DFT results

gas-phase reaction ZnH(OSiMe3) → Zn + SiMe3(OH); r2SCAN-D4//PBE0-D3(BJ) (remark: not checked against measurements); molar enthalpy of reaction, Δ_rH_m, at 298 K: 69.5 kJ mol⁻¹